First-principles data

Crystal	Symmetry	System	Method	Result	lab value
In₃AlSb₂As₂	No. 5	P = 0.5 GPa	HSE	lattice constant a 13.79 Å; lattice constant b 6.212 Å; lattice constant c 6.205 Å; density 5.332 g/cm³; mean distance to the nearest neighbour 2.588 Å; shortest distance from As to its first shell of neighbours 2.475 Å	-
MgCdHgSnO4	Cm	-	PET-OMat-S (machine-learned potential)	volume 16 Å³/atom	-
CsRbK₂ZnP₂	No. 160	-	GGA-PBEsol	volume 36 Å³/atom	-
normal spinel MgAl₂O₄	-	biaxial ε∥ = -0.8%, (111) plane	r²SCAN	lattice constant a 8.046 Å; density 3.629 g/cm³; mean distance to the nearest neighbour 1.911 Å; shortest distance from Mg to its first shell of neighbours 1.927 Å; longest distance from Mg to its first shell of neighbours 1.936 Å; strain normal to the (111) plane 0.398 %	unstrained MgAl2O4 (face-centred cubic, Fd-3m): a = 8.083 Å; unstrained MgAl2O4 (spinel, Fd-3m): density 3.58 g/cm³ (transparent ceramic)